First-principles data

r2SCAN on HSE06 geometries gives the V<sub>Si</sub>–Cl<sub>C</sub> center in 4H-SiC (4H phase, +1 charge state, spin-1 state, on the Si h site and the C k site, near-Cs symmetry) (remark: such values missed their lab check; not corrected for spin contamination) a zero-field splitting D (spin-spin part only) of 1942 MHz and a size of the zero-field splitting E (spin-spin part only) of 358 MHz. HSE06 predicts that the V<sub>Si</sub>–Ge<sub>Si</sub> center in diamond cubic Si (S = 3/2 center, net charge -1, symmetry ~C3v) (remark: such values missed their lab check; the ground state is unsure; not corrected for spin contamination; values under 150 MHz may be the supercell's) has a zero-field splitting D (spin-spin part only) of 110 MHz and a size of the zero-field splitting E (spin-spin part only) of 0.00 MHz. r2SCAN on HSE06 geometries gives the N<sub>O</sub>–Ga<sub>Si</sub> center in quartz (SiO<sub>2</sub>) (P3<sub>2</sub>21, trigonal) (charge state 0, total spin 1, approximate point group C1) (remark: such values missed their lab check; not corrected for spin contamination; values under 150 MHz may be the supercell's) a zero-field splitting D (spin-spin part only) of 50988 MHz and a size of the zero-field splitting E (spin-spin part only) of 119 MHz.